Mg2Si2AsP3 [C2] | r²SCAN | theoretical band gap 1.6 eV
La$_2$Pt$_2$O$_7$ [Fd-3m] | r²SCAN | volume 13 Å³ per atom
Cs$_2$KAsBr$_6$ [Fm-3m] | r²SCAN | bulk modulus 16 GPa
Ag$_3$AsSe$_4$ [Pmn2$_1$] | an optimally tuned hybrid (PBE-based, with a spin-orbit correction) | theoretical excess of the least direct gap over the band gap, by the optimally tuned hybrid 0.00 eV